Simulation summary

PET-OMat-S (machine-learned potential) run on Pd3Ga2 [I4/mmm] finished: C44 = 46.64 GPa, Poisson's ratio (Hill) = 0.424
HSE06 run on Cu2CdSnS2Se2 [#5] finished: computed band gap E_g = 0.95 eV
r2SCAN+D3(BJ)-ATM run on AlSiO3 [#162] finished: CBM effective mass = 1.12 m_0
DSH run on RbLiSeO4 [F-43m], on the lattice of CsLiSeO4 finished: computed band gap E_g = 9.12 eV